Cd2TeS (P-4m2)
functional: r²SCAN
theoretical bandgap energy: 1.0 eV

IrCu (Cmmm)
functional: vdW-DF-C09
theoretical bandgap energy: 0.0 eV

Ga₂B₃N₃P₂ (Cm), at 5 GPa
functional: rVV10
hole effective mass (harmonic mean over directions): 0.381 m₀

cubic LaFeO₃, at 2 GPa
functional: SCAN
net magnetic moment μ: 0.8 μ_B/atom
observed: LaFeO3 (orthorhombic perovskite, Pnma) at ambient pressure: saturation moment per atom 0.0088 μB (single crystal, in a saturating field, weak ferromagnetic moment of canted antiferromagnet)

BaSb₂O₆ (P3̄1m)
functional: GGA-PBEsol
remark: without LO-TO splitting
maximum zone-center phonon frequency (no LO-TO splitting): 643 1/cm

ordered Ba₀.₅Sr₀.₅TiO₃ (Amm2), -1.2% biaxial strain in the (001) plane
functional: GGA-PBEsol
ΔE vs. the undeformed cell: 4.150 meV per atom
average of the two in-plane principal stresses (tension taken as positive): -4.632 GPa

Pb3Zr2TiO9 (Pm), +2% biaxial strain in the (001) plane
functional: GGA-PBEsol
lattice parameter a: 4.302 Å
lattice parameter b: 4.132 Å
c-axis lattice parameter: 11.94 Å
mass per unit volume: 7.793 g cm⁻³
⟨dNN⟩: 2.056 Å
minimum first-shell distance around O: 1.750 Å

Al₆As₅Sb (P3m1), +1% biaxial strain in the (0001) plane, other dimensions held
functional: GFN1-xTB (tight binding)
ΔE vs. the undeformed cell: 2.085 meV per atom
average of the two in-plane principal stresses (tension taken as positive): 1.463 GPa

Cu6TaNbSe8 (P-42m)
functional: PET-OMAD-S (machine-learned potential)
remark: without LO-TO splitting
maximum zone-center phonon frequency (no LO-TO splitting): 309 1/cm

MgHg4S5 (I-4m2)
functional: PET-OMat-S (machine-learned potential)
second-order elastic constant C44: 25.64 GPa
Poisson's ratio (Hill): 0.347
aggregate compressional wave velocity VP: 3.408 km/s
shear sound speed (polycrystalline): 1.650 km/s
Debye temperature from elastic constants: 186.1 K

HfSn₃S₈, two-dimensional crystal, +1% biaxial strain in its plane
functional: GGA-PBEsol
IP: 6.8 eV

VBr₂ (P3̄m1)
functional: PBE+D3(BJ)
remark: not the ground state
me*: 1.07 m₀

WSiC₂ (P6₃mc), -3% biaxial strain in the (11-20) plane, other dimensions held
functional: PET-OMat-S (machine-learned potential)
ΔE vs. the undeformed cell: 36.61 meV per atom
average of the two in-plane principal stresses (tension taken as positive): -17.86 GPa

PdS₂, two-dimensional crystal
functional: r²SCAN
IP: 5.7 eV

MoSeTe (P3m1), +1.5% biaxial strain in the (0001) plane, other dimensions held
functional: rev-vdW-DF2
⟨dNN⟩: 2.638 Å
minimum first-shell distance around Te: 2.726 Å
longest Te–neighbour distance in the first coordination sphere: 2.737 Å

L12 Fe₃Pt (Pm3̄m)
functional: vdW-DF-cx
net magnetic moment μ: 2.0 μ_B/atom
observed: saturation moment per atom 2.24 μB (Cu3Au type, 0 K, ordered state)

CdMn₄S₅ (R3̄m), +1.5% biaxial strain in the (0001) plane
functional: GGA-PBEsol
electronic DOS in a window of about ±0.2 eV centered on the Fermi energy: 0.460 states/eV per atom
spin polarization near EF: -20.23 %
highest spin magnetic moment among all atomic sites: 3.980 μB
average of the two in-plane principal stresses (tension taken as positive): 1.798 GPa

ordered Mg₀.₂₅Cd₀.₅Zn₀.₂₅O (Pmmm)
functional: MACE-MPA-0 (machine-learned potential)
lowest zone-centre optic mode frequency (negative when imaginary): -95.15 1/cm

In₃TeSeS (Cm), +2% biaxial strain in the (100) plane
functional: r²SCAN+rVV10
me*: 0.14 m₀

TiSiO₄ (Cmmm)
functional: GGA-PBEsol
remark: doubtful
direction-averaged optical dielectric constant: 5.738
orientationally averaged refractive index in the long-wavelength limit: 2.396

In (Im-3m)
functional: MS2
electronic DOS in a window of about ±0.2 eV centered on the Fermi energy: 0.447 states/eV per atom
Fermi velocity averaged over the Fermi surface: 15.79 10⁵ m/s

Ta (Fm3̄m)
functional: GGA-PBEsol
mass per unit volume: 16.50 g cm⁻³
⟨dNN⟩: 2.953 Å
lattice parameter a: 4.176 Å
average Ta-site bond length (12 nearest neighbors): 2.953 Å
observed: Ta (cubic, Im-3m): density 16.6 g/cm³

cubic BaTiO3 (Pm-3m), +2.4% biaxial strain in the (001) plane
functional: rigid-ion Morse (force field)
ΔE vs. the undeformed cell: 8.915 meV per atom
average of the two in-plane principal stresses (tension taken as positive): 4.492 GPa

ordered Cd₀.₅Zn₀.₅Te (R3m)
functional: PET-MAD-S 1.6 (machine-learned potential)
lowest zone-centre optic mode frequency (negative when imaginary): 38.16 1/cm